DFT results

1. MoCu2Br6 (R-3, rhombohedral), two-dimensional (2D) nanosheet, 2-layer: r2SCAN+D3(BJ) density of states within about 0.2 eV of the Fermi level 0.623 states/eV per atom, spin polarisation near the Fermi level 98.49 %, largest spin moment on one atom 2.012 μB
2. (11-20)-oriented ScKSeTe surface (R3m, rhombohedral), 6.1-Å-thick slab: DFT (r2SCAN) ionization potential 4.46 eV
3. (11-20)-oriented ordered Cd0.2Hg0.2Zn0.6Te surface (R3m, rhombohedral), 4.4-Å-thick slab: DFT (PBEsol) ionization potential 5.32 eV
4. ZnYGeN3 (Cc, monoclinic), In substitutional on Ge (In_Ge), 1-in-6 replacement: DFT (r2SCAN) lattice constant a 10.43 Å, lattice constant b 5.935 Å, lattice constant c 5.227 Å, mean distance from the doped site to its 4 nearest neighbours 2.120 Å, change in volume per atom 2.029 %
5. NiMg2S4 (Imma, orthorhombic): DFT (r2SCAN) volume 18.9 Å³ per atom
6. ordered Hf0.5Ti0.5Se2 (C2/m, monoclinic), two-dimensional (2D) nanosheet, 1L: rev-vdW-DF2 density of states within about 0.2 eV of the Fermi level 0.216 states/eV per atom
7. TaHf2S3Te3 (Cm, monoclinic), two-dimensional (2D) nanosheet, 1L: HSE06+D3(BJ) density of states within about 0.2 eV of the Fermi level 0.342 states/eV per atom
8. (110)-oriented AuY2Mg surface (P4/mmm, tetragonal), 10.4-Å-thick slab: mBEEF (remark: doubtful: it includes the strain energy of another functional's geometry) surface energy 1.03 J/m²
9. NiScC2 (P4/nmm, tetragonal): SG4 density of states within about 0.2 eV of the Fermi level 0.426 states/eV per atom
10. 1T-NbS2 (P-3m1), Pt substituting for Nb, 1 in 9: PET-MAD-S 1.6 (machine-learned potential) (remark: doubtful: it includes the strain energy of another functional's geometry) substitution energy 3.08 eV
11. BaCo2Ga9 (P6/mmm), neutral Ga vacancy (2-fold site), 24-atom cell: DFT (r2SCAN) mean outward shift of the defect site's first shell of neighbours 0.016 Å, largest shift of a host atom 0.102 Å
12. (100)-oriented WTa2B2 surface (P4/mbm, tetragonal), 18.2-Å-thick slab: DFT (r2SCAN) density of states within about 0.2 eV of the Fermi level 0.346 states/eV per atom